First-principles data

formula, symmetry, case, functional, relative energy taking the R-3m atomic ordering with 0% unlike-species pairs as zero [meV atom⁻¹]
ordered Sc0.4In0.2Al0.4N, R-3m, "R-3m ordered phase, 25% dissimilar pairs", PET-OMat-S (machine-learned potential), -17.01